Calculated properties

According to rVV10, Ag₂ScGe (P4/mmm, No. 123) has a formation enthalpy of -0.26 eV atom⁻¹. According to rSCAN, Ta₂WVP₄ (P6̄m2, No. 187) (remark: doubtful: it includes the strain energy of another functional's geometry) has a formation enthalpy of -0.85 eV atom⁻¹. According to LDA, ZnCd2Se3 (Cc) has a formation enthalpy of -0.57 eV atom⁻¹. According to LDA, Y2SnS (R-3m) has a formation enthalpy of -1.52 eV atom⁻¹. At the HSE06 level, ordered In₀.₂Ga₀.₄Al₀.₄N (Imm2, No. 44) shows a formation enthalpy of -0.77 eV atom⁻¹. According to r2SCAN+SOC, Cd4MgS4Se (R3m) (remark: doubtful: it includes the strain energy of another functional's geometry) has a formation enthalpy of -0.97 eV atom⁻¹. At the PBEsol level, BaIr₂Ni (R3m, No. 160) shows a formation enthalpy of -0.08 eV atom⁻¹. According to r2SCAN, ordered Ba₀.₅Sr₀.₅Al₂S₂Se₂ (C222, No. 21) has a formation enthalpy of -1.61 eV atom⁻¹. At the PET-MAD-S 1.6 (machine-learned potential) level, BaScAgTe₂Se (Cmcm, No. 63) shows a formation enthalpy of -1.48 eV atom⁻¹. According to PBEsol, LiTlGeF6 (P312) has a formation enthalpy of -2.50 eV atom⁻¹. At the LDA level, MnAsS₄ (C2/m, No. 12) shows a formation enthalpy of -0.50 eV atom⁻¹. At the HSE06 level, IrCo₂AlGa₂ (I4mm, No. 107) (remark: doubtful) shows a formation enthalpy of -0.46 eV atom⁻¹. According to PBEsol, ordered GaSe₀.₅S₀.₅ (P2/m, No. 10) (remark: doubtful: it relaxed to a cell whose proportions differ from the given one's by over 8%) has a formation enthalpy of -0.52 eV atom⁻¹. According to vdW-DF-cx, Ni₃Sb (I4/mmm, No. 139) has a formation enthalpy of -0.16 eV atom⁻¹. Experiment gives Ni3Sb (δ, Pmmn) a formation enthalpy of -75.3 kJ/mol, or -0.195 eV/atom. At the PBEsol+D3(BJ) level, ordered In₀.₂₅Al₀.₇₅P₀.₇₅As₀.₂₅ (R3m, No. 160) (remark: doubtful: it includes the strain energy of another functional's geometry) shows a formation enthalpy of -0.36 eV atom⁻¹. According to PET-OMat-S (machine-learned potential), Ti2IrRh (Fm-3m) has a formation enthalpy of -0.78 eV atom⁻¹. At the r2SCAN+D4 level, Sr₂Zn₃ (Immm, No. 71) (remark: doubtful: it includes the strain energy of another functional's geometry) shows a formation enthalpy of -0.20 eV atom⁻¹. At the HSE06 level, CdAuSn (F4̄3m, No. 216) shows a formation enthalpy of -0.19 eV atom⁻¹. According to HSE06+D3(BJ), AsSeI (P3m1) (remark: doubtful: it includes the strain energy of another functional's geometry) has a formation enthalpy of -0.27 eV atom⁻¹. At the r2SCAN level, Ti3WAl4 (C2/m) shows a formation enthalpy of -0.36 eV atom⁻¹. At the r2SCAN level, ordered Mg₀.₂₅Zn₀.₇₅S (P4̄3m, No. 215) shows a formation enthalpy of -1.14 eV atom⁻¹. At the r2SCAN+rVV10 level, Na₄CaSb₂ (R3̄m, No. 166) shows a formation enthalpy of -0.69 eV atom⁻¹. At the LDA level, LaOs2Al2B (P4/mmm) shows a formation enthalpy of -0.51 eV atom⁻¹. At the HSE06 level, WRu₂Ir (P4/mmm, No. 123) (remark: doubtful: it includes the strain energy of another functional's geometry) shows a formation enthalpy of -0.22 eV atom⁻¹.